{"formula": "Be4TeS3", "sg": "Pm", "xc": "rVV10", "E_form [eV per atom]": -0.80}
{"formula": "TlHIBr", "sg": "Ima2", "xc": "MACE-MPA-0 (machine-learned potential)", "bulk elastic modulus [GPa]": 10}
{"formula": "TaNbAl6", "sg": "P4/mmm", "xc": "RPA@r2SCAN", "E_form [eV per atom]": 0.08}
{"formula": "Ge5Si2C", "sg": "Cmm2", "case": "at a pressure of 8 GPa", "xc": "PET-OMat-S (machine-learned potential)", "remark": "without LO-TO splitting", "highest phonon wavenumber at q = 0 (without LO–TO splitting) [cm-1]": 641}